When hydrogen interstitial defect in amorphous In-Ga-Zn oxide of metal composition In:Ga:Zn = 2:1:2 (161-atom model no. 4) is calculated with HISS (remark: a learned potential made the glass; the activation energy is too high, to judge by measurements; corrected for the glass's own relaxation), the long-range migration barrier from the deepest site (charge +1) is 1.38 eV.
We ran DD-r2SCAN on sulfur incorporated on the oxygen sublattice (SO) in sapphire (alumina) (total spin moment of 0 μB in the +4 charge state and 1 μB in the +3 charge state) (remark: it has rearranged away from the named sites; one charge is never the lowest (negative U); an unsure charge correction; the carrier changes its orbital on the way; such barriers missed their lab check, and real ones can be far lower) and found that its Marcus capture barrier (electron capture at charge +4) is 0.68 eV, its classical capture barrier from the configuration-coordinate curves (hole capture at charge +3) is 0.27 eV and its Marcus capture barrier (hole capture at charge +3) is 0.35 eV.
When HCN(ads) → CH(ads) + N(ads) on HfN(100) (Hf/N termination) is calculated with harmonic transition-state theory on RPBE//rev-vdW-DF2 (remark: the program warned about an electronic state; a much lower path may exist), the log10 of the forward rate constant in s⁻¹ (200 °C) is -16.2, the log10 of the forward rate constant in s⁻¹ (300 °C) is -11.1, the log10 of the forward rate constant in s⁻¹ (400 °C) is -7.6, the log10 of the backward rate constant in s⁻¹ (300 °C, per site at unit coverages) is 6.7 and the log10 of the reaction probability per collision from the gas (300 °C) is -16.9.
When nitrogen incorporated on the oxygen sublattice (NO) in alpha-quartz silica (charge +1, spin 1, about C1 symmetry, nucleus: Si with 3 O at 1.58 to 1.59 Å and 1 N at 1.81 Å, 1.81 Å from the atom with the most spin) is calculated with DFT-HSE06 (remark: HSE06, which gave the structure, may spread the hole too far; the isotropic part lacks core polarization), the isotropic ²⁹Si hyperfine coupling a is 21.5 MHz and the axial ²⁹Si hyperfine coupling b (A∥ = a + 2b) is -0.44 MHz.
We ran r2SCAN+rVV10 on beryllium-doped HfO2 in the polar Pca2_1 phase, Be on 9.38% of cation sites with compensating V_O on 4.69% of O sites (σ = 0, single SQS configuration, Hf29Be3O61) (remark: the polar phase is strongly distorted; a more distorted form of the stress-free polar phase is lower) and found that its effective coordination number of Be is 3.6, its mean bond length of Be is 1.644 Å, its effective coordination number of Hf is 6.4, its mean bond length of Hf is 2.116 Å, its effective coordination number of O is 3.0 and its mean bond length of O is 2.050 Å.
When the reaction AlMe2(OiPr) → AlMe2* + OiPr* (AlMe2(OiPr) = isopropoxodimethylaluminium) on clean (110) surface of molybdenum (surface cell area 1.12 nm²) is calculated with rev-vdW-DF2//r2SCAN+rVV10 (remark: not checked against measurements; other bonds change too), the reaction energy (from the separated reactants to the adsorbed products) is -2.49 eV.
When an O atom (of a hydroxyl; neighbours Ga at 2.07 Å (which has 5 O), In at 2.24 Å (6 O), In at 2.26 Å (6 O); H at 0.978 Å; 0.98 Å from the defect) at interstitial H (charge +1; as a hydroxyl; nearest metals In at 2.4 Å, Ga at 2.5 Å, In at 2.6 Å, Ga at 3.0 Å and Ga at 3.4 Å) in amorphous In-Ga mixed oxide with a molar In-to-Ga ratio of 1:5 is calculated with LAK ΔSCF on r2SCAN geometries (remark: a learned potential made the glass; without the cell's charged background, about 0.2 eV higher per unit of positive charge), the core-level O 1s binding-energy shift (relative to its element's mean in the defect-free film) is 1.25 eV.
We ran r2SCAN-D4//ωB97X-D3(BJ) on the gas-phase dissociative electron attachment e⁻ + Ta(NEt2)3 → Ta(NEt2)2 + NEt2⁻ (remark: not checked against measurements) and found that its thermochemical threshold energy at 0 K is 2.80 eV.